Calculated properties

optB88-vdW//r2SCAN+rVV10 gives (cyclopentadienyl)trimethoxohafnium adsorbed on clean (0001) surface of ruthenium (1.01 nm² of surface per supercell) (remark: not checked against measurements) a molecular adsorption energy (negative if bound) of -2.47 eV.
rev-vdW-DF2//r2SCAN+rVV10 gives MoO2Cl2 adsorbed on a full inhibitor layer of benzoic acid (bound by PhCOOH + NH2* → C7H5O2* + NH3; 4.3 per nm²), less one molecule per cell, on NH2/NH-terminated amorphous Si3N4 (4.3 NH2/nm², 4.3 NH/nm²) (1.16 nm² of surface per supercell) (remark: not checked against measurements; one patch of a glass that a learned potential made; the slab has a lower form) a molecular adsorption energy (negative if bound) of -0.52 eV.
rev-vdW-DF2//r2SCAN+rVV10 gives (tert-butyl)phosphine adsorbed on methylated amorphous SiO2 with 2.8 Si-CH3/nm² and 1.4 OH/nm² (model of SiOCH) (1.45 nm² of surface per supercell) (remark: not checked against measurements; one patch of a glass that a learned potential made; the slab may have a lower form) a molecular adsorption energy (negative if bound) of -0.62 eV.
optB88-vdW//r2SCAN+rVV10 predicts that (dimethylamino)trimethylsilane adsorbed on HfO2 (amorphous, bare surface) (1.19 nm² of surface per supercell) (remark: not checked against measurements; one patch of a glass that a learned potential made) has a molecular adsorption energy (negative if bound) of -1.76 eV.
HSE06-D3(BJ)//r2SCAN+rVV10 predicts that tetrakis(dimethylamido)hafnium adsorbed on a full inhibitor layer of pyridine (bound by pyridine + H* → C5H6N*; 1.4 per nm²), less one molecule per cell, on a-TiO2 slab with 4.1 surface OH per nm² (1.46 nm² of surface per supercell) (remark: not checked against measurements; one patch of a glass that a learned potential made) has a molecular adsorption energy (negative if bound) of -2.37 eV.
r2SCAN+rVV10 gives tetrakis(dimethylamido)molybdenum adsorbed on a full inhibitor layer of acetylacetone (enol) (bound by Hacac → C5H7O2* + ½ H2; 3.4 per nm²) on clean (100)-oriented TiN surface (1.78 nm² of surface per supercell) (remark: not checked against measurements; its electronic state is in doubt) a molecular adsorption energy (negative if bound) of -0.56 eV.
optB88-vdW//r2SCAN+rVV10 predicts that tetrakis(ethylmethylamido)hafnium adsorbed on a full inhibitor layer of ethanol (bound by EtOH → C2H5O* + ½ H2; 4.7 per nm²), less one molecule per cell, on clean (111) surface of copper (1.48 nm² of surface per supercell) (remark: not checked against measurements) has a molecular adsorption energy (negative if bound) of -1.23 eV.
r2SCAN+rVV10 predicts that dicarbonyl(cyclopentadienyl)(ethyl)ruthenium adsorbed on a-Al2O3 slab with 7.2 surface OH per nm² (1.11 nm² of surface per supercell) (remark: not checked against measurements; includes a surface proton's move; one patch of a glass that a learned potential made; the slab has a lower form) has a molecular adsorption energy (negative if bound) of -0.99 eV.
rev-vdW-DF2//r2SCAN+rVV10 predicts that pentakis(dimethylamido)tantalum adsorbed on a full inhibitor layer of butanethiol (bound by BuSH → C4H9* + S* + ½ H2; 2.7 per nm²), less one molecule per cell, on clean (110) surface of tungsten (1.48 nm² of surface per supercell) (remark: not checked against measurements; the inhibitors move aside, over an unknown barrier) has a molecular adsorption energy (negative if bound) of -1.09 eV.
r2SCAN+rVV10 predicts that HfCl4 adsorbed on bare Pnma-NiSi(010) (b < a, c) (1.13 nm² of surface per supercell) (remark: not checked against measurements; includes a rearrangement of the surface; the slab has a lower form) has a molecular adsorption energy (negative if bound) of -2.23 eV.
optB88-vdW//r2SCAN+rVV10 predicts that MoO2Cl2 adsorbed on a full inhibitor layer of hexanethiol (bound by HexSH → C6H13* + S* + ½ H2; 2.6 per nm²) on bare Mo(110) (1.54 nm² cell) (remark: not checked against measurements; the inhibitors move aside, over an unknown barrier) has a molecular adsorption energy (negative if bound) of -2.28 eV.
rev-vdW-DF2//r2SCAN+rVV10 predicts that tetrakis(dimethylamido)hafnium adsorbed on a full inhibitor layer of trimethoxy(propyl)silane (bound by Si(nPr)(OMe)3 → SiC5H13O2* + CH3O*; 1.3 per nm²) on clean C54-TiSi2(001) (1.57 nm² of surface per supercell) (remark: not checked against measurements; the slab has a lower form) has a molecular adsorption energy (negative if bound) of -0.67 eV.
rev-vdW-DF2//r2SCAN+rVV10 gives (2,4-dimethylpentadienyl)(ethylcyclopentadienyl)ruthenium adsorbed on amorphous Ta2O5 with 4.7 OH per nm² (1.27 nm² cell) (remark: not checked against measurements; one patch of a glass that a learned potential made; the slab has a lower form) a molecular adsorption energy (negative if bound) of -1.22 eV.
r2SCAN+rVV10 gives tricarbonyl(trimethylenemethane)ruthenium adsorbed on a full inhibitor layer of (dimethylamino)trimethylsilane (bound by SiMe3(NMe2) + H* → SiC3H9* + C2H7N; 2.8 per nm²) on Cu2O(100) with 5.6 bridging OH per nm² (a model of copper's native oxide) (1.43 nm² cell) (remark: not checked against measurements) a molecular adsorption energy (negative if bound) of -0.33 eV.